Relaxed structures from a DFT study of interstitial O near the interface of amorphous HfO2 on amorphous Al2O3

They can include metastable forms and reference structures, such as a clean host or a free molecule. Learned potentials proposed many of the starting structures, and made any amorphous part.

A periodic cell (Al104Hf80O317, charge -1, net moment 1 μB), relaxed in HSE06:
501
Lattice="11 11 0 -11 11 0 0 0 23.3476" pbc="T T T"
Al 3.314 7.237 0.041
Al -3.283 16.699 0.002
O 0.744 15.578 0.112
O 0.785 4.546 0.166
Hf -0.028 17.616 0.189
Hf 0.023 6.591 0.289
Hf 1.202 9.565 0.324
O -8.556 11.436 0.392
Hf -6.266 13.206 0.43
Hf 4.7 13.284 0.429
O -1.295 3.052 0.548
Hf -9.595 9.704 0.487
O 2.422 11.22 0.509
O -1.294 14.032 0.535
O 3.831 16.434 0.503
O 3.772 5.557 0.568
O 6.957 7.199 0.642
O -3.936 7.083 0.847
Hf -2.822 12.83 0.803
Hf 8.19 12.803 0.797
Hf -6.234 9.888 0.943
Hf 4.478 10.041 1.025
Hf 7.955 8.896 1.109
Hf -3.035 9.006 1.096
O 1.688 7.675 1.187
O -1.096 8.146 1.189
O -1.209 19.051 1.193
O -6.617 7.72 1.394
O 4.373 7.896 1.382
O 1.377 18.774 1.354
O 8.52 10.935 1.453
O -2.508 10.951 1.472
O -3.511 4.906 1.615
O -3.554 15.959 1.612
O 1.113 2.062 1.718
O 1.015 12.98 1.673
Hf -5.622 5.773 1.918
Hf 5.37 5.843 1.86
O 6.242 9.826 1.897
O -5.948 14.722 1.922
O -0.833 5.615 2.019
O -6.531 12.043 1.998
O 4.397 12.118 1.989
O 5.067 14.714 1.968
O -0.835 16.605 2.033
Hf 0.084 14.805 2.148
Hf 0.09 3.817 2.203
O -7.871 9.841 2.175
O -4.753 9.788 2.248
O 0.734 9.977 2.267
O 0.657 21.099 2.356
O 3.296 9.95 2.649
O -3.907 12.774 2.614
O 7.08 12.756 2.615
Hf -8.607 11.757 2.727
Hf 2.35 11.784 2.756
Hf 2.935 18.956 3.037
Hf -0.251 19.329 3.021
O 1.626 4.508 3.11
Hf 2.875 7.993 3.102
Hf -0.397 8.474 3.13
O 1.652 15.442 3.063
O -2.545 9.084 3.237
O 8.419 9.05 3.174
O 3.905 6.281 3.339
Hf -2.532 16.284 3.32
Hf -2.544 5.259 3.36
Hf 7.403 10.886 3.387
O 3.933 17.245 3.38
O -4.372 6.442 3.539
Hf -3.598 10.948 3.535
O -1.421 14.502 3.546
O -4.381 17.477 3.509
O -1.429 3.483 3.561
Hf -5.641 13.649 3.639
O 1.113 7.329 3.732
Hf 5.339 13.625 3.688
O 1.267 18.236 3.854
O -7.448 12.814 4.111
O 3.532 12.822 4.146
O -1.536 17.988 4.145
O -1.561 6.971 4.165
O -3.891 3.942 4.346
O -3.88 14.972 4.345
O -9.661 11.865 4.449
O -1.93 11.645 4.465
O 9.006 11.562 4.472
O 1.31 11.889 4.462
O -6.422 15.227 4.612
O 4.542 15.212 4.64
Hf 2.622 16.143 4.637
Hf 2.692 5.118 4.653
Hf 7.517 7.939 4.738
O -7.511 8.849 4.68
Hf -3.444 7.918 4.784
O 6.422 9.759 4.804
O -0.207 20.136 4.916
O 3.285 8.525 4.962
O -0.249 9.226 4.988
O -4.469 12.525 5.088
Hf 8.433 13.491 5.057
Hf -2.548 13.56 5.063
O -4.295 9.835 5.189
O 6.493 12.541 5.16
Hf 10.815 11.065 5.43
Hf -0.184 11.148 5.5
O 1.955 3.481 5.58
Hf -5.259 5.557 5.626
O 1.941 14.497 5.591
Hf -5.224 16.56 5.644
O -3.214 6.006 5.739
O -3.198 17.042 5.735
O -5.191 7.593 5.847
O 5.82 7.582 5.894
O 1.389 6.032 6.039
Hf -0.413 7.168 6.044
Hf 4.693 9.268 6.049
Hf -0.422 18.182 6.023
O -0.896 5.052 6.077
Hf -6.28 9.289 6.105
O -6.755 11.276 6.104
O 4.219 11.253 6.107
Hf -8.339 12.598 6.083
Hf 2.679 12.625 6.12
O -0.924 16.056 6.099
O 1.341 17.001 6.095
O -0.679 2.057 6.167
O -0.666 13.122 6.224
O -2.36 19.576 6.235
O -2.283 8.441 6.309
O 3.825 16.954 6.419
O 3.866 5.855 6.478
O -9.548 10.992 6.801
O 1.443 11.028 6.846
O -2.856 3.152 6.914
O -2.882 14.175 6.926
Hf 0.668 4.112 7.004
O -6.601 13.822 6.999
O 4.384 13.799 7.024
Hf 0.644 15.103 7.02
Hf -5.32 12.249 7.222
Hf 5.695 12.225 7.202
O 0.957 8.211 7.29
O 0.969 19.203 7.284
Hf -3.091 9.824 7.449
O -1.102 10.629 7.386
O 9.944 10.606 7.372
O -4.708 4.992 7.5
Hf -2.523 5.085 7.462
O -3.259 11.821 7.488
O 7.774 11.806 7.505
O -4.677 16.018 7.527
Hf -2.527 16.12 7.478
Hf 7.96 9.822 7.561
Hf 2.577 6.946 7.655
O 5.918 10.113 7.711
Hf 2.555 17.921 7.696
O 1.627 2.396 7.826
O -7.297 8.69 7.819
O -5.128 10.139 7.794
O 1.64 13.418 7.849
O -1.332 17.901 7.84
O -1.261 6.797 7.865
O 3.739 8.676 7.851
Hf -1.52 1.778 8.065
Hf -1.573 12.791 8.093
Hf 0.676 20.929 8.343
O -0.892 3.795 8.407
O 1.561 5.3 8.383
Hf 0.64 9.93 8.351
O -0.917 14.807 8.428
O 1.526 16.296 8.428
Hf -6.087 15.044 8.617
Hf 4.936 15.014 8.648
O -7.103 11.807 8.7
O 3.893 11.778 8.693
O 6.039 13.33 8.949
O -4.976 13.363 8.948
O 4.143 5.901 9.311
O -2.671 9.177 9.261
O 4.148 16.875 9.305
O 0.011 0.791 9.362
O 8.41 9.227 9.355
Hf -6.705 9.933 9.438
Hf 4.293 9.914 9.43
O -0.007 11.797 9.366
O -2.629 5.461 9.51
O -2.598 16.492 9.527
Hf 2.23 12.639 9.62
Hf -8.775 12.658 9.622
O 3.216 3.503 9.677
O -8.86 10.339 9.735
O 2.123 10.321 9.732
O 3.223 14.487 9.693
Hf -1.576 7.315 9.819
Hf -1.547 18.323 9.845
O 2.208 7.291 9.903
O -0.026 8.684 9.899
O 2.275 18.283 9.936
O 0.029 19.666 9.898
O -2.091 2.171 9.975
O -5.23 8.45 10.024
O 5.801 8.454 10.03
O -2.112 13.18 9.995
Hf 2.213 5.222 10.28
Hf 2.226 16.193 10.302
Hf -1.416 4.056 10.511
O -5.174 10.937 10.488
O 5.848 10.927 10.457
Hf -1.399 15.057 10.518
O 0.803 3.8 10.564
O 0.807 14.784 10.57
O -5.384 14.993 10.79
O 5.631 14.969 10.79
Hf -6.48 7.137 10.875
Hf 4.553 7.131 10.877
Hf -5.439 12.897 10.886
Hf 5.591 12.873 10.891
O -0.5 6.042 11
Hf -3.74 9.585 11.02
O -0.472 17.039 11.006
Hf 7.269 9.595 11.06
O 3.623 8.934 11.223
O -7.375 8.952 11.247
Hf -0.81 0.858 11.287
Hf 1.507 8.867 11.327
Hf -0.805 11.845 11.297
O -7.314 12.501 11.278
O 3.709 12.483 11.267
Hf 1.52 19.893 11.358
O -2.628 7.856 11.46
O -2.605 18.864 11.483
O 1.265 1.452 11.592
O 1.283 12.443 11.585
O -2.747 11.257 11.736
O 8.242 11.284 11.755
O -2.759 4.426 12.036
O 3.208 5.959 12.004
O -4.863 6.488 12.018
O 6.158 6.498 12.008
O -2.751 15.423 12.027
Al -4.472 15.756 12.036
O 3.221 16.928 12.027
O -0.843 2.714 12.103
Al -4.484 4.749 12.052
O -0.009 10.106 12.097
O -0.834 13.705 12.106
O -0.032 21.111 12.093
Al 0.858 3.186 12.232
Al 0.866 14.165 12.234
Al 2.731 12.204 12.743
O -4.562 13.049 12.697
O 6.457 13.073 12.708
Al -0.271 6.264 12.756
O 1.103 7.436 12.813
Al -8.29 12.213 12.754
Al -0.253 17.26 12.761
O 1.112 18.437 12.817
Al -3.514 7.324 12.957
O -4.143 9.08 12.971
O 6.859 9.087 12.99
Al -3.499 18.32 12.965
O 0.618 4.772 13.116
O 0.636 15.763 13.105
O -8.895 10.446 13.208
O 2.116 10.479 13.24
Al -2.906 12.306 13.306
Al 8.11 12.328 13.321
O 2.214 2.913 13.369
O 2.215 13.887 13.381
O -1.945 6.323 13.549
O -1.93 17.316 13.546
Al 2.728 6.61 13.627
Al 2.739 17.593 13.639
O -6.807 11.655 13.702
O -1.186 11.73 13.653
O 4.239 11.653 13.672
O 9.815 11.738 13.666
O -4.427 4.598 13.845
O -4.418 15.616 13.821
Al 0.32 10.663 13.873
Al -2.636 15.527 13.948
Al 0.316 21.664 13.864
Al -2.64 4.542 13.966
O -7.489 8.183 14.01
O 3.509 8.209 14.002
Al -5.396 12.525 14.218
Al 5.622 12.547 14.213
O -2.378 2.808 14.285
Al -7.459 10.005 14.276
Al 3.559 10.028 14.277
O -2.398 13.79 14.268
O 4.363 5.894 14.459
O -3.992 11.447 14.502
O 7.016 11.464 14.521
O 4.361 16.874 14.519
Al -4.183 9.682 14.644
Al 1.502 4.076 14.689
O -4.256 7.309 14.737
O 6.74 7.309 14.724
Al 6.821 9.698 14.657
Al 1.485 15.072 14.682
O 0.848 1.189 14.883
Al -0.795 2.11 14.911
O 0.816 12.185 14.926
Al -0.826 13.092 14.916
Al -6.118 7.546 15.037
Al 4.874 7.551 15.015
O 1.94 5.827 15.075
Al -5.619 15.639 15.088
Al 5.397 15.627 15.137
O 1.921 16.824 15.069
O -0.205 9.617 15.194
O -0.215 20.631 15.199
O -5.844 9.496 15.26
O 5.163 9.501 15.282
O -5.794 13.857 15.322
O -0.209 14.793 15.333
O -0.187 3.801 15.359
O 5.234 13.821 15.394
O -2.802 9.163 15.624
O 8.2 9.173 15.629
O -2.602 5.199 15.805
O -8.015 10.728 15.801
O 3.049 10.812 15.792
O -2.612 16.189 15.775
Al -2.813 7.293 15.901
Al -2.826 18.295 15.884
O 2.382 3.174 15.992
Al -8.825 12.31 16.044
Al 2.161 12.341 16.048
O 2.369 14.19 15.991
O -1.04 7.074 16.195
O -1.054 18.072 16.186
Al 9.297 10.414 16.348
O -1.45 12.183 16.307
O 9.611 12.209 16.314
Al -0.786 5.176 16.438
Al -1.728 10.391 16.373
Al -0.808 16.166 16.418
Al 0.037 8.448 16.484
Al 0.019 19.45 16.49
O -6.645 7.401 16.711
O 4.298 7.354 16.676
Al 2.232 6.253 16.813
Al 2.193 17.237 16.805
O -5.179 15.869 16.855
O 5.849 15.895 16.891
Al -6.66 10.295 16.992
Al 4.326 10.33 17.014
O 1.606 7.929 17.147
O -5.807 11.788 17.092
Al -5.55 13.446 17.093
O 1.595 18.918 17.141
Al 5.499 13.427 17.168
O 5.279 11.755 17.309
O -3.8 13.822 17.331
Al -3.39 15.614 17.302
O 0.665 16.495 17.338
Al -3.369 4.693 17.378
O 0.677 5.534 17.363
O 7.24 13.865 17.408
O -3.608 7.161 17.529
O -3.684 18.161 17.466
O -0.65 9.694 17.62
O 7.998 10.975 17.614
Al -2.567 12.608 17.577
Al 8.498 12.654 17.576
O -0.665 20.703 17.621
O -3.003 10.918 17.674
Al 2.49 3.38 17.788
Al 5.587 7.634 17.814
Al -5.345 7.662 17.839
O -8.598 12.541 17.755
O 2.463 12.553 17.751
Al 2.519 14.389 17.779
O -1.458 4.384 17.946
O 3.158 5.175 17.883
O -1.464 15.345 17.901
O 3.157 16.195 17.869
O -5.41 9.393 18.023
O 5.512 9.356 18.029
O -8.025 10.082 18.248
O 2.941 10.086 18.214
Al 4.871 4.978 18.424
O -6.631 14.167 18.389
O 4.371 14.192 18.393
Al 4.861 16.007 18.428
Al 2.086 8.675 18.681
Al 6.877 10.236 18.709
Al 2.092 19.67 18.671
O 1.104 3.581 18.93
Al -4.055 10.163 18.856
O 1.138 14.554 18.93
Al 0.103 16.048 19.014
O -3.43 16.096 19.033
O -1.849 2.024 19.144
O -3.382 5.132 19.14
Al 0.108 5.109 19.051
O -1.907 13.07 19.115
O -5.669 6.584 19.167
O 5.282 6.576 19.162
Al -0.323 10.394 19.221
Al -3.021 17.925 19.223
Al -0.335 21.37 19.241
Al -8.392 11.547 19.269
Al 2.665 11.531 19.257
O -1.282 17.766 19.339
Al -2.96 6.981 19.363
O -1.228 6.779 19.544
O 7.649 8.82 19.481
Al -2.189 3.811 19.602
O -3.251 8.809 19.646
O 0.841 11.649 19.555
O -10.21 11.658 19.585
Al -2.21 14.839 19.569
O 0.632 19.957 19.646
O 0.642 8.993 19.674
O 3.036 7.959 19.946
O 1.126 6.271 19.992
O -4.293 11.544 20.037
O 1.11 17.23 19.955
O 3.013 18.946 19.958
O 6.702 11.425 20.092
Al 0.92 2.362 20.199
Al 0.97 13.333 20.192
O -5.658 15.427 20.249
O 2.724 13.03 20.28
O -8.317 13.083 20.255
O 5.327 15.426 20.255
Al -0.074 18.489 20.343
O 9.393 10.706 20.381
O -1.555 10.83 20.366
Al 3.939 14.249 20.416
Al -7.06 14.252 20.4
Al 0.008 7.565 20.491
O 3.752 10.683 20.546
Al 8.283 12.239 20.54
Al -2.733 12.312 20.535
O -0.759 15.226 20.529
O -0.729 4.161 20.576
O -7.373 10.767 20.607
Al 2.696 6.362 20.795
O 7.819 13.993 20.848
Al 2.657 17.354 20.806
Al -5.243 6.061 20.944
O -3.16 14.066 20.883
Al 5.695 6.082 20.973
O -5.379 9.485 20.981
O -3.748 17.945 20.964
O 2.998 4.603 21.137
O -3.728 6.964 21.09
Al 3.961 8.924 21.133
Al -7.072 8.999 21.066
Al 7.213 8.681 21.18
Al -5.742 11.337 21.157
Al 5.278 11.304 21.248
O 2.952 15.583 21.15
Al -3.848 8.699 21.421
O -5.977 13.253 21.43
O 5.033 13.252 21.432
O 5.646 9.383 21.456
Al -4.636 14.487 21.633
Al 6.378 14.456 21.629
O -6.621 6.958 21.652
O 4.323 7.008 21.71
O 0.478 13.453 21.906
O 0.511 2.43 21.961
O -0.25 18.838 22.02
Al 9.497 10.498 22.131
Al -1.437 10.636 22.104
O 0.078 8.107 22.195
O -2.513 12.011 22.308
O 8.548 11.982 22.308
Al -0.61 3.88 22.401
O -4.594 5.052 22.393
O -2.472 9.278 22.444
Al -0.655 14.888 22.36
O -4.658 16.084 22.405
O 1.956 6.418 22.452
O 8.257 9.279 22.461
O 2.009 17.489 22.513
O -1.558 5.52 22.744
O -7.751 8.963 22.794
O 3.13 9.012 22.785
O 0.092 10.996 22.85
O -1.642 16.449 22.762
O 0.039 21.603 22.834
Al 2.553 4.696 22.917
Al 2.506 15.613 22.926
O -5.713 11.311 22.964
O 5.182 11.379 23.028
O 2.949 2.981 23.246
O -4.729 8.78 23.192
O 2.835 13.845 23.24
Al 3.546 18.141 23.248
Al 1.526 1.874 23.316
Al -3.227 5.641 23.343
Al 1.351 12.608 23.276
O -4.375 13.706 23.289
O 6.637 13.685 23.286

A periodic cell (Al104Hf80O317, charge -2), relaxed in HSE06:
501
Lattice="11 11 0 -11 11 0 0 0 23.3476" pbc="T T T"
Al 1.593 1.968 0.03
Al 3.363 7.243 0.037
Al -3.263 16.715 0.006
Al 3.274 18.077 0.015
O 0.918 4.506 0.148
Al -3.047 5.423 0.06
O 0.699 15.516 0.129
Hf 0.124 6.544 0.194
Hf -0.027 17.607 0.171
Hf 1.172 9.464 0.412
Hf -9.405 9.754 0.448
O -8.484 11.526 0.363
Hf 4.695 13.221 0.367
O -0.995 2.908 0.531
Hf -6.24 13.137 0.473
O -1.3 13.97 0.546
O 3.845 5.574 0.553
O 7.112 7.283 0.577
O 2.415 11.14 0.631
Hf -6 9.537 0.746
O 3.541 16.364 0.657
Hf -2.799 12.745 0.82
Hf 8.252 12.986 0.85
Hf 4.516 10.012 1.048
O -0.723 8.345 1.105
Hf -2.908 8.784 1.056
Hf 8.041 8.965 1.084
O 1.71 18.719 1.072
O -2.987 6.741 1.246
O 1.813 7.578 1.166
O -1.069 19.131 1.22
O -3.045 4.213 1.377
O -6.634 7.579 1.427
O 4.424 7.923 1.38
O -2.437 10.875 1.479
O 8.584 11.058 1.508
O -3.573 16.014 1.624
O 1.009 12.933 1.711
O 1.251 2.067 1.806
Hf 5.354 5.798 1.922
O 6.329 9.863 1.85
O 5.113 14.666 1.853
O -0.616 5.728 1.997
O -7.622 9.917 2.007
O 4.44 12.145 2.003
O -5.906 14.763 1.951
O -0.878 16.575 2.024
O -4.63 9.653 2.134
Hf 0.057 14.774 2.138
Hf 0.169 3.833 2.197
O -6.477 12.236 2.177
Hf 4.845 16.646 2.277
O 0.975 20.9 2.446
O 1.011 9.755 2.454
O 7.076 12.795 2.645
O -3.823 12.732 2.682
O 3.517 9.991 2.785
Hf 2.388 11.734 2.784
Hf -8.473 11.769 2.791
Hf -2.602 5.283 2.988
O 1.621 15.476 3.045
Hf 2.752 19.226 2.995
O 1.739 4.443 3.091
Hf 2.887 8.062 3.101
Hf -0.331 8.198 3.138
Hf -0.402 19.456 3.147
O -2.446 8.966 3.192
O 8.452 9.089 3.193
Hf -2.534 16.284 3.32
O -4.46 6.34 3.38
O 3.928 6.351 3.368
Hf -3.5 10.837 3.396
Hf 7.436 10.942 3.376
O -1.381 3.587 3.536
O -4.367 17.497 3.535
Hf 5.336 13.617 3.615
O -1.426 14.484 3.557
O 3.65 17.544 3.591
Hf -5.649 13.666 3.678
O 1.106 18.306 3.728
O 1.238 7.122 3.753
O 3.515 12.898 4.138
O -1.604 6.857 4.185
O -7.448 12.863 4.23
O 4.531 15.446 4.234
O -1.583 18.009 4.193
O -3.879 4.027 4.282
O -3.868 14.986 4.35
O -1.955 11.563 4.521
O 9.005 11.671 4.49
O -9.66 11.898 4.457
O 1.307 11.866 4.482
Hf 2.622 5.237 4.638
O -7.71 9.156 4.643
O -6.451 15.283 4.607
Hf 2.451 16.248 4.64
Hf -3.524 7.871 4.699
Hf 7.468 7.967 4.75
O 6.412 9.805 4.784
O -4.451 9.791 4.931
Hf -2.565 2.628 5.019
O 3.207 8.537 5.011
O -0.197 9.103 4.957
O -0.278 20.245 5.005
Hf -2.577 13.514 5.051
O -4.517 12.613 5.211
O 6.467 12.642 5.162
Hf -0.185 0.192 5.477
Hf -0.188 11.047 5.486
O 1.935 3.566 5.618
Hf -5.322 5.553 5.641
O -5.394 7.564 5.608
O 1.897 14.547 5.589
Hf -5.272 16.591 5.656
O -3.248 17.092 5.804
O -3.363 6.144 5.876
O 5.766 7.625 5.877
Hf 4.643 9.309 6.035
Hf -6.317 9.358 5.981
O 1.309 6.062 6.098
Hf -0.503 7.184 6.106
O 4.184 11.299 6.077
Hf 2.624 12.648 6.093
Hf -8.344 12.683 6.132
O -0.95 16.098 6.132
O 1.28 17.107 6.087
Hf -0.524 18.235 6.092
O -0.671 2.16 6.209
O -0.976 5.115 6.192
O -2.393 8.553 6.187
O -6.787 11.321 6.169
O -0.677 13.074 6.212
O 8.591 8.603 6.266
O 3.821 5.915 6.479
O 3.766 16.826 6.471
O -2.892 3.21 6.905
O 1.432 11.018 6.853
O -9.583 11.07 6.857
O 4.364 13.875 6.925
O -2.872 14.168 6.923
Hf 0.63 4.149 7.033
O -6.633 13.844 7.047
Hf 0.607 15.121 7.035
Hf -5.304 12.28 7.205
Hf 5.664 12.279 7.159
O 0.9 8.211 7.346
O 0.914 19.24 7.321
O -1.086 10.589 7.391
O 9.889 10.681 7.4
O -4.768 5.015 7.541
Hf -2.609 5.142 7.516
Hf -3.074 9.813 7.522
O -3.246 11.801 7.53
O 7.715 11.858 7.532
O -4.719 16.008 7.532
Hf -2.577 16.111 7.49
Hf 7.919 9.872 7.578
Hf 2.546 6.973 7.668
O -5.115 10.115 7.706
O 5.875 10.156 7.691
Hf 2.521 17.957 7.709
O -7.295 8.685 7.755
O 1.613 13.435 7.837
O 1.616 2.461 7.875
O -1.43 6.945 7.89
O 3.699 8.722 7.855
O -1.395 17.919 7.879
Hf -1.583 1.834 8.081
Hf -1.559 12.784 8.08
O 1.511 5.351 8.433
Hf 0.65 9.939 8.381
O -0.932 14.804 8.433
O 1.493 16.312 8.416
Hf 0.623 20.974 8.36
O -0.939 3.826 8.454
Hf 4.836 15.046 8.606
O -7.114 11.81 8.742
O 3.856 11.825 8.661
Hf -6.097 15.042 8.659
O 5.963 13.388 8.916
O -4.971 13.364 8.96
O 4.13 5.905 9.322
O -2.643 9.229 9.338
O 4.093 16.91 9.309
O -0.01 0.829 9.383
O 8.373 9.249 9.362
Hf -6.717 9.916 9.388
Hf 4.28 9.963 9.421
O -0.008 11.805 9.372
O -2.621 16.483 9.544
O -2.638 5.495 9.564
Hf -8.785 12.668 9.642
Hf 2.203 12.66 9.617
O 3.202 3.517 9.718
O -8.881 10.33 9.731
O 3.168 14.521 9.709
O 2.128 10.354 9.757
Hf -1.573 7.344 9.879
O -0.006 8.689 9.941
Hf -1.574 18.339 9.869
O 2.195 18.308 9.905
O -0.023 19.702 9.918
O -2.137 2.187 10.001
O 2.256 7.324 9.957
O -5.22 8.441 10.001
O 5.775 8.484 10.02
O -2.106 13.173 10.002
Hf 2.204 5.231 10.306
Hf 2.164 16.236 10.312
O 5.856 10.972 10.422
Hf -1.418 4.066 10.531
O -5.19 10.922 10.463
Hf -1.419 15.05 10.52
O 0.794 3.803 10.581
O 0.774 14.785 10.565
O -5.39 14.979 10.805
O 5.6 15.005 10.799
Hf -6.457 7.131 10.88
Hf 4.515 7.168 10.871
Hf -5.444 12.881 10.893
Hf 5.578 12.919 10.872
O -0.487 6.052 11.024
O -0.47 17.05 11.003
Hf -3.765 9.597 11.056
Hf 7.237 9.614 11.066
O -7.374 8.934 11.209
O 3.635 8.99 11.248
Hf -0.821 0.858 11.299
Hf -0.822 11.854 11.306
O -7.317 12.506 11.302
O 3.703 12.494 11.252
Hf 1.508 19.901 11.346
Hf 1.524 8.898 11.371
O -2.632 7.878 11.503
O -2.63 18.882 11.495
O 1.258 1.448 11.608
O 1.272 12.449 11.587
O -2.768 11.266 11.753
O 8.236 11.28 11.77
O 3.216 5.962 12.023
O -4.859 6.497 12.033
O 6.139 6.511 12.001
O -2.764 15.421 12.03
Al -4.486 15.772 12.035
O 3.206 16.955 12.013
O -0.849 2.712 12.116
O -2.766 4.427 12.053
Al -4.489 4.753 12.061
O -0.023 10.119 12.11
O -0.842 13.708 12.125
O -0.038 21.114 12.102
Al 0.853 3.184 12.242
Al 0.859 14.169 12.231
Al 2.728 12.205 12.73
O -4.579 13.031 12.711
O 6.449 13.081 12.698
Al -0.258 6.269 12.779
O 1.111 7.445 12.838
Al -8.297 12.209 12.767
Al -0.256 17.267 12.763
O 1.108 18.445 12.818
Al -3.514 7.325 12.988
O -4.172 9.08 12.997
O 6.828 9.094 12.996
Al -3.522 18.327 12.969
O 0.622 4.772 13.123
O 0.65 15.775 13.09
O -8.891 10.428 13.195
O 2.114 10.466 13.221
Al -2.921 12.306 13.323
Al 8.105 12.332 13.326
O 2.216 2.913 13.369
O 2.215 13.889 13.372
O -1.934 17.317 13.539
O -1.938 6.322 13.562
Al 2.745 6.607 13.642
Al 2.734 17.598 13.635
O -6.821 11.649 13.729
O -1.198 11.727 13.662
O 4.232 11.651 13.658
O 9.812 11.732 13.676
O -4.42 15.625 13.818
O -4.427 4.602 13.853
Al 0.315 10.663 13.877
Al -2.64 15.525 13.943
Al 0.318 21.653 13.866
Al -2.639 4.538 13.971
O -7.477 8.175 14.006
O 3.523 8.208 14.009
Al -5.407 12.515 14.239
Al 5.613 12.549 14.203
O -2.378 2.803 14.295
Al -7.466 9.989 14.276
Al 3.562 10.025 14.266
O -2.409 13.788 14.278
O 4.374 5.901 14.484
O -3.996 11.443 14.521
O 7.008 11.471 14.518
O 4.361 16.872 14.518
Al 1.515 4.061 14.692
O 6.749 7.307 14.73
Al -4.185 9.683 14.669
Al 6.83 9.707 14.663
Al 1.495 15.065 14.676
O -4.25 7.295 14.752
O 0.862 1.173 14.872
Al -0.79 2.098 14.914
O 0.823 12.176 14.916
Al -0.827 13.086 14.913
Al -6.113 7.537 15.049
Al 4.889 7.557 15.03
O 1.955 5.809 15.073
Al -5.602 15.646 15.101
Al 5.394 15.624 15.141
O 1.929 16.816 15.063
O -0.2 9.605 15.192
O -0.198 20.618 15.207
O -5.843 9.478 15.276
O 5.174 9.504 15.292
O -5.784 13.865 15.324
O -0.205 14.782 15.303
O -0.174 3.783 15.352
O 5.219 13.824 15.38
O -2.795 9.154 15.626
O 8.219 9.166 15.614
O -2.59 5.187 15.805
O -8.031 10.678 15.803
O 3.052 10.795 15.779
O -2.599 16.182 15.767
Al -2.809 7.283 15.919
Al -2.81 18.286 15.883
O 2.4 3.143 15.98
Al -8.807 12.279 16.034
Al 2.174 12.327 16.04
O 2.371 14.178 15.987
O -1.032 7.061 16.199
O -1.036 18.056 16.177
O -1.436 12.17 16.308
O 9.629 12.188 16.316
Al -0.772 5.159 16.434
Al -1.713 10.377 16.373
Al 9.323 10.392 16.355
Al -0.8 16.144 16.403
Al 0.052 8.432 16.48
Al 0.038 19.431 16.495
O -6.631 7.394 16.725
O 4.326 7.374 16.694
Al 2.251 6.226 16.809
Al 2.203 17.206 16.806
O -5.134 15.877 16.852
O 5.859 15.87 16.893
Al -6.648 10.258 16.984
Al 4.36 10.308 16.996
O -5.793 11.757 17.016
O 1.627 7.906 17.125
Al -5.524 13.41 17.077
O 1.605 18.883 17.143
Al 5.503 13.423 17.152
O 0.699 5.51 17.344
O 5.274 11.756 17.262
O -3.784 13.794 17.321
Al -3.355 15.58 17.3
O 0.681 16.44 17.31
Al -3.353 4.637 17.356
O 7.249 13.829 17.364
O -3.61 7.166 17.537
O -3.654 18.166 17.474
O -0.639 9.676 17.614
O 8.015 10.943 17.608
Al -2.549 12.587 17.584
Al 8.502 12.622 17.571
O -0.64 20.681 17.634
O -2.985 10.896 17.682
O -8.527 12.503 17.735
O 2.492 12.539 17.739
Al 2.563 3.341 17.769
Al 5.618 7.631 17.831
Al 2.526 14.371 17.779
O -1.419 4.334 17.923
O 3.207 5.151 17.852
Al -5.343 7.648 17.872
O -1.459 15.295 17.875
O 3.182 16.165 17.861
O 5.561 9.357 18.047
O -5.394 9.384 18.052
O -8.005 10.036 18.243
O 2.971 10.064 18.185
Al 4.919 4.955 18.42
O -6.575 14.146 18.368
O 4.404 14.181 18.42
Al 4.892 15.996 18.449
Al 2.126 8.65 18.656
Al 6.943 10.199 18.746
Al 2.113 19.623 18.676
O 1.177 3.542 18.884
Al -4.013 10.122 18.877
O 1.142 14.515 18.926
Al 0.162 5.044 19.022
Al 0.117 16.018 18.994
O -3.4 16.07 19.031
O -1.857 2.006 19.131
O -3.36 5.085 19.092
O -1.906 13.046 19.126
O 5.318 6.549 19.165
O -5.669 6.563 19.198
Al -0.294 10.36 19.217
Al 2.694 11.502 19.239
Al -2.979 17.902 19.22
Al -8.338 11.512 19.256
O -1.238 17.706 19.273
Al -0.296 21.35 19.259
Al -2.953 6.935 19.355
O -1.212 6.715 19.518
O 7.734 8.799 19.504
O 0.871 11.614 19.537
Al -2.148 3.791 19.586
O 0.67 8.949 19.629
O -10.154 11.634 19.565
Al -2.192 14.812 19.582
O -3.217 8.776 19.668
O 0.661 19.924 19.665
O 3.076 7.938 19.922
O 1.162 17.213 19.866
O 3.064 18.895 19.939
O 1.173 6.226 19.95
O 6.758 11.409 20.106
O -4.263 11.492 20.061
Al 0.994 2.342 20.171
O -8.241 13.053 20.216
Al 0.996 13.294 20.198
O 2.745 12.991 20.264
O -5.596 15.388 20.25
O 5.356 15.417 20.314
Al -0.051 18.428 20.307
Al 0.039 7.511 20.43
O 9.45 10.736 20.4
O -1.504 10.814 20.379
Al -6.99 14.214 20.405
Al 3.97 14.204 20.392
O -0.635 4.057 20.521
O 3.785 10.649 20.513
O -0.738 15.218 20.524
O -7.314 10.725 20.587
Al -2.705 12.272 20.554
Al 8.322 12.259 20.572
Al 2.746 6.342 20.758
O 7.854 14.017 20.85
Al 2.69 17.287 20.783
O -3.108 14.036 20.929
Al -5.254 6.042 21.049
Al 5.74 6.055 20.973
O -3.716 6.898 21.043
Al -7.04 8.952 21.033
O -3.701 17.924 20.96
O 3.064 4.584 21.106
Al 3.99 8.902 21.131
O -5.348 9.423 21.067
O 2.949 15.5 21.13
Al 7.273 8.663 21.206
Al -5.703 11.291 21.199
Al 5.304 11.274 21.223
O 5.689 9.359 21.421
O -5.918 13.203 21.439
O 5.062 13.208 21.385
Al -3.802 8.615 21.465
Al 6.401 14.449 21.632
O -6.697 6.835 21.744
O 4.371 6.999 21.694
Al -4.593 14.452 21.677
O 0.65 2.395 21.931
O 0.465 13.4 21.907
O -0.367 18.713 21.964
O 0.127 8.037 22.119
Al -1.392 10.593 22.118
Al 9.561 10.574 22.154
O -2.506 11.941 22.321
O 8.669 12.078 22.337
Al -0.469 3.803 22.365
O 2.023 6.394 22.412
O -2.377 9.2 22.425
Al -0.675 14.845 22.361
O -4.622 16.068 22.411
O 1.893 17.366 22.394
O -4.514 5.036 22.471
O 8.296 9.367 22.456
O -1.407 5.383 22.673
O -7.714 8.928 22.73
O 3.134 8.998 22.773
O -1.637 16.396 22.776
Al 2.655 4.701 22.893
O 0.128 10.962 22.903
Al 2.421 15.512 22.885
O 0.101 21.479 22.859
O -5.683 11.242 23.026
O 5.116 11.323 22.994
O -4.536 8.466 23.211
O 6.626 13.555 23.211
O 2.804 13.75 23.207
O -7.947 14.01 23.247
Al 1.324 12.52 23.308
O -4.357 13.666 23.338
